First-principles data

short-circuited SrMoO3/KNbO3/SrMoO3 (001) capacitor with a tetragonal P4mm film and MoO2-terminated electrodes, 17 cation layers, KO-terminated, cubic perovskite SrMoO3 strained to match the film, abrupt interfaces, single domain / r2SCAN+rVV10 (remark: not checked against measurements; carriers spilled into the film in r2SCAN+rVV10, so barriers and fields reflect a pinned band edge, not the interface) / film-center-to-bulk ratio of out-of-plane polarization: 84 %
dinickel boride (space group I4/mcm, tetragonal), orientation-averaged, single crystal, diffuse surface scattering (p = 0) / PBEsol + a Boltzmann size-effect model (remark: not checked against measurements; its bulk resistivity comes from a calculation that missed its lab check) / line resistivity at 295 K (5 nm CD, aspect ratio 1): 25.4 μΩ·cm / line resistivity at 295 K (10 nm CD, aspect ratio 1): 16.8 μΩ·cm / line resistivity at 295 K (20 nm CD, aspect ratio 1): 12.4 μΩ·cm / line resistivity at 295 K (50 nm CD, aspect ratio 1): 9.81 μΩ·cm
a-MgAl2O4, reaction Mg-O + H2O → Mg-OH + H-O of one molecule with one Mg-O bond, at one 2.2 Å bond picked as typical, with the attacked Mg bonded to 5 O, and the leaving O to 2 Al and 2 Mg at angles of 90°, 95° and 106° to the bond, at the transition state / r2SCAN+rVV10 (remark: a learned potential made the glass; other bonds change too) / partial charge of the attacked magnesium from Bader analysis: 1.68 e / leaving O Bader charge: -1.63 e / net Bader charge on the reacting molecule's O: -1.41 e / Bader charge of the transferred hydrogen: 0.60 e
WSi2 (space group I4/mmm), C11b structure, in shear on (001) along [100], other stresses relaxed / r²SCAN / initial shear modulus: 221 GPa
the reaction cyclo[C(CH3)(SiCl3)CHCHCHCH]* → cyclo[C(CH3)(SiCl2)CHCHCHCH]* + Cl* on Si-terminated PtSi(011) (axes b < a < c) / harmonic transition-state theory on r2SCAN+rVV10//rev-vdW-DF2 (remark: the same calculation in rev-vdW-DF2 missed its lab check on barriers) / log₁₀ of the forward rate constant k_f (s⁻¹) at 200 °C: -1.0 / log₁₀ of the forward rate constant k_f (s⁻¹) at 300 °C: 1.6 / log₁₀ of the forward rate constant k_f (s⁻¹) at 400 °C: 3.4 / log10 of the site-normalized backward rate constant in s⁻¹ at unit coverages, 300 °C: -11.4 / log10 of the reactive sticking coefficient at 300 °C: 0.0
Cl-terminated Si0.5Ge0.5(100)-(2×1) (one Cl per dimer atom), PCl3 adsorbed, surface cell area 1.22 nm² / HSE06-D3(BJ)//r2SCAN+rVV10 (remark: not checked against measurements; one random arrangement of the alloy) / adsorption energy of the intact molecule, negative when bound: -0.38 eV
a single Au adatom on Ta(110) / PBEsol (remark: the same calculation in r2SCAN+rVV10 missed its lab check on metal adatoms) / adsorption energy relative to the free atom (negative = bound): -4.611 eV
nickel monoaluminide (space group Pm-3m, cubic), Au diffusion via vacancies, substituting for Ni, as a complex with a vacant Ni site / optB86b-vdW on r2SCAN geometries (remark: not checked against measurements) / solute–vacancy binding energy (positive = attractive): 0.09 eV
individual copper atom adsorbed on the (0001) surface of ruthenium under an equibiaxial compressive strain of 3% / r2SCAN+rVV10 (remark: not checked against measurements) / minimum activation energy for surface diffusion by hopping: 0.105 eV
TiSi2 (space group Cmcm), off-center F on Si's site, the 4c Si site whose nearest neighbor is Si at 2.38 Å / r²SCAN / defect relaxation volume (216-site supercell): 3.3 Å3 / d_min(defect–Ti): 2.10 Å / F defect-atom offset from the site center, Δr: 0.93 Å / Q_Bader(F), defect atom: -0.85 e
amorphous In-Ga-Zn oxide (In:Ga:Zn = 1:2:1), H atom (neighbours Ga at 1.55 Å (which has 3 O); nearest O at 2.51 and 2.59 Å) at an O vacancy holding one H (charge -1; as H on metal; the missing O was bonded to 3 Ga; nearest metals In at 1.6 Å, Zn at 1.7 Å, In at 2.6 Å, Ga at 2.7 Å and Zn at 3.9 Å) / LAK on r2SCAN geometries (remark: such values missed their lab check, which had only other elements; a learned potential made the glass; metals trap two of the electrons, and in HSE06 such forms are almost never as stable as charge +1) / ²H C_Q: 0.083 MHz / asymmetry parameter of the nuclear quadrupole interaction: 0.02
non-crystalline In-Ga oxide of metal composition In:Ga = 1:5, O atom (bonded to 3 Ga; 1.78 Å from the defect) at interstitial H (charge +1; as a hydroxyl; nearest metals Ga at 2.3 Å, Ga at 2.4 Å, Ga at 2.5 Å, Ga at 2.8 Å and Ga at 3.4 Å) / r²SCAN (remark: such values missed their lab check; a learned potential made the glass; includes a lasting rearrangement of the glass) / C_Q(¹⁷O): 4.29 MHz / asymmetry parameter of the nuclear quadrupole interaction: 0.19
monoclinic HfO2 (space group P21/c), Sn on Hf's site next to a vacancy of O, charge 0, on the O site with 3 Hf at 2.04 to 2.14 Å, atom: Sn with 5 O at 2.12 to 2.38 Å, part of the defect / r2SCAN ΔSCF (remark: such values missed their lab check, which had only other elements) / Sn 3d core-level shift with respect to Sn_Hf in the 0 charge state: -0.74 eV / initial-state contribution to the Sn 3d core-level shift relative to substitutional Sn on the Hf site in charge state 0: -0.43 eV / core-hole screening contribution to the Sn 3d binding-energy shift with respect to substitutional Sn_Hf with charge 0: -0.31 eV
amorphous InGaZnO4 of low density (5.53 g/cm³), Zn atom (bonded to 4 O; 3.43 Å from the defect) at interstitial H (charge -1; as a hydroxyl; nearest metals Zn at 2.4 Å, Ga at 2.5 Å, In at 2.5 Å, In at 2.8 Å and Ga at 3.2 Å) / r²SCAN (remark: not checked against measurements; a learned potential made the glass; metals trap two of the electrons, and in HSE06 such forms are almost never as stable as charge +1; includes a lasting rearrangement of the glass; without the cell's charged background, about 0.2 eV higher per unit of positive charge; with the core hole its sign may differ) / initial-state contribution to the Zn 1s binding energy shift from the average over Zn atoms in the defect-free film: -0.06 eV / initial-state ΔBE(Zn 1s) vs. the same atom without the defect: -0.24 eV
180° ferroelectric domain wall parallel to (010) in the polar orthorhombic (Pca2_1) phase of Hf0.5Zr0.5O2, with the tetragonal pattern kept and the polar layers shifted by half a cell, cations ordered in planes that alternate along c, at -3% biaxial strain across the polar axis / r²SCAN (remark: not checked against measurements) / domain wall energy per unit area: 390.5 mJ/m² / rigid-wall hopping barrier for one step, O staying in its cation tetrahedron: 73.8 mJ/m² / polarisation change across the wall, with oxygen remaining in its cation tetrahedron: 124.7 μC/cm2
B2CaRh3 (space group P6/mmm, hexagonal), geometry optimized at the r²SCAN level / r2SCAN + spin-orbit coupling / Sharvin conductance per unit area through the (0001) plane: 0.398 ×10¹⁵ S/m² / Sharvin conductance per unit area through the (10-10) plane: 0.276 ×10¹⁵ S/m² / Sharvin conductance per unit area through the (11-20) plane: 0.288 ×10¹⁵ S/m² / Sharvin conductance per unit area through the (10-11) plane: 0.370 ×10¹⁵ S/m²